Simulation summary

formula & space group & system & method & remark & result \\
\hline
orthorhombic ZrSi$_2$ & Cmcm & Ge$_{\mathrm{i}}$ migration, axis convention c < a < b & optB86b-vdW on r²SCAN geometries & not checked against measurements & E$_m$ along [001] 1.34 eV; activation energy for migration within the (010) plane 1.46 eV; upper bound on the 3D migration barrier 3.89 eV; transition-state solution energy of Ge, highest saddle, vs. elemental bulk Ge 4.58 eV \\
NbSi2 & P6222 & Sn migration by the interstitial mechanism & RPBE on r²SCAN geometries & not checked against measurements & E$_m$ along [001] 2.13 eV; migration barrier in all three dimensions 2.46 eV; transition-state solution energy of Sn, highest saddle, vs. elemental bulk Sn 6.60 eV \\
c-BN & - & La–vacancy pair moving on the B sublattice, path: the lowest for long-range travel, charge -3 & PBEsol & not checked against measurements & migration barrier 4.71 eV; migration volume (positive if pressure raises the barrier) 0.3 Å^3; biaxial strain sensitivity of the activation energy for migration, (001) plane, tension positive, signed minimum over orientations -134 meV/%; rate of change of the diffusion barrier with equibiaxial tensile strain in the (001) plane, highest value over orientations 191 meV/%; smallest signed change in migration barrier per unit tensile strain over all orientations, uniaxial stress along [110] -154 meV/%; maximum strain derivative of the migration barrier over orientations, uniaxial stress along [110] (tensile strain positive) 179 meV/% \\
diffusion of the interstitial C along the coincidence interface of Al3Sc(111) with two sheets of graphene & - & cell matching 3:16, misorientation 30°, strain on graphene 1.8%/1.8% & rev-vdW-DF2 & the same calculation in r2SCAN missed its lab check; an idealized interface & E$_m$ along [10-1] 1.45 eV; E$_m$ along [-12-1] 1.45 eV; lowest activation energy for migration along the boundary minus that in the bulk -0.32 eV; migration barrier in the easiest direction minus the bulk's, plus the segregation energy -0.92 eV \\
Ti2CN & I41/amd & Re migration by the vacancy mechanism, an ordered alloy, on Ti's site, paired with a vacancy of Ti & PBEsol on r²SCAN geometries & not checked against measurements; activation energies built on it missed their lab check & E$_m$ along [100] 4.60 eV; upper bound on the 3D migration barrier 5.10 eV; maximum saddle-point energy of the dopant-moving jumps, with the lowest dopant–vacancy pair as zero 4.50 eV \\
diffusion of the pair of substitutional Al and a vacancy on Ta sites along the (10-13) twin boundary in WC-type TaN & - & - & r2SCAN & not checked against measurements & E$_m$ along [1-210] 2.51 eV; E$_m$ along [30-3-2] 4.99 eV \\
hexagonal MoP & P-6m2 & Ge diffusion by exchange with a vacancy, occupying the Mo lattice site, associated with a missing Mo atom & r2SCAN & not checked against measurements; a structure wasn't relaxed in its final electronic state; an upper bound; activation energies built on it missed their lab check & activation energy for migration within the (001) plane 3.79 eV; upper bound on the 3D migration barrier 4.71 eV; maximum saddle-point energy of the dopant-moving jumps, with the lowest dopant–vacancy pair as zero 3.76 eV \\
cubic BAs & - & Br$_{\mathrm{i}}$ migration, path: the lowest for long-range travel, charge +1 & PBEsol & an unconfirmed saddle; not checked against measurements & migration barrier 1.15 eV; migration volume (positive if pressure raises the barrier) 0.9 Å^3; biaxial strain sensitivity of the activation energy for migration, (001) plane, tension positive, signed minimum over orientations -117 meV/%; rate of change of the diffusion barrier with equibiaxial tensile strain in the (001) plane, highest value over orientations 199 meV/%; smallest signed change in migration barrier per unit tensile strain over all orientations, uniaxial stress along [110] -57 meV/%; maximum strain derivative of the migration barrier over orientations, uniaxial stress along [110] (tensile strain positive) 104 meV/% \\
diffusion of the pair of substitutional Cu and a vacancy on Si sites along the coincidence interface of tetragonal MoSi2(110) with Ti-terminated TiN(111) & - & 4:9 coincidence cell, rotation angle 0.1°, TiN strained by 0.9% and 0.6% & PBEsol & the same calculation in r2SCAN missed its lab check; an idealized interface & E$_m$ along [-111] 1.74 eV; in-plane diffusion barrier normal to [-111] 1.74 eV; lowest activation energy for migration along the boundary minus that in the bulk 1.23 eV; migration barrier in the easiest direction minus the bulk's, plus the segregation energy 0.14 eV \\
orthorhombic MoN & Pnma & In diffusion by exchange with a vacancy, on the Mo site, paired with a V_Mo, axes b < c < a & optB86b-vdW on r²SCAN geometries & not checked against measurements; the perfect host can distort, which makes this less sure; a structure wasn't relaxed in its final electronic state; activation energies built on it missed their lab check & E$_m$ along [010] 3.36 eV; upper limit of the migration energy within the (100) plane 3.53 eV; upper bound on the 3D migration barrier 3.73 eV; maximum saddle-point energy of the dopant-moving jumps, with the lowest dopant–vacancy pair as zero 0.57 eV \\
MoSi2 & I4/mmm & interstitial Si & PBEsol & the same calculation in r2SCAN missed its lab check on diffusion in compounds; a lower path may exist & migration energy E$_m$ (∥ c) 2.64 eV \\
cubic WN & Pm-3m & Os$_{\mathrm{i}}$ migration & RPBE on r²SCAN geometries & not checked against measurements; a lower, disordered structure isn't counted; a lower resting form isn't counted; a lower path may be missing & migration barrier in all three dimensions 4.88 eV; transition-state solution energy of Os, highest saddle, vs. elemental bulk Os 7.41 eV; migration barrier for purely interstitial diffusion, without occupying a host lattice site 7.14 eV \\
RhAl & Pm-3m & Bi migration by the vacancy mechanism, on Al's site, paired with a vacancy of Al & optB86b-vdW on r²SCAN geometries & not checked against measurements; an upper bound; activation energies built on it missed their lab check & migration barrier in all three dimensions 2.05 eV; maximum saddle-point energy of the dopant-moving jumps, with the lowest dopant–vacancy pair as zero 1.55 eV \\
cubic W & Im-3m & Bi diffusion by exchange with a vacancy, occupying the W lattice site, associated with a missing W atom & RPBE on r²SCAN geometries & not checked against measurements & migration barrier in all three dimensions 2.40 eV; maximum saddle-point energy of the dopant-moving jumps, with the lowest dopant–vacancy pair as zero 0.20 eV; impurity–vacancy binding energy (positive if attractive) 1.33 eV \\
Al & Fm-3m & Hf migration by the vacancy mechanism, on Al's site, paired with a vacancy of Al & optB86b-vdW on r²SCAN geometries & not checked against measurements & migration barrier in all three dimensions 1.38 eV; maximum saddle-point energy of the dopant-moving jumps, with the lowest dopant–vacancy pair as zero 1.38 eV; impurity–vacancy binding energy (positive if attractive) 0.09 eV \\
cubic NbC & Fm-3m & Os$_{\mathrm{i}}$ migration & RPBE on r²SCAN geometries & not checked against measurements; the ideal crystal is unstable in this method & migration barrier in all three dimensions 1.23 eV; transition-state solution energy of Os, highest saddle, vs. elemental bulk Os 9.78 eV \\